Calculated properties

Within HSE, SrCaLa2Ag2Se6 (Pm) is found to have a calculated band gap of 2.0 eV.